Simulation summary

## orthorhombic InS (Pnnm), carriers: holes, level: amset-hse06, length: 16, thickness: 5, oxide: 1, gates: 2, supply: 0.7, off: -8
DEVSIM, from AMSET on HSE06's bands results
on-current of the p-type transistor: 854 μA/μm